Simulation summary

Task: estimate the PBE+D2 result for a (11-20)-oriented Al₂SbP surface (R3m, No. 160) (8.2 Å thick film).
Answer: EA 4.25 eV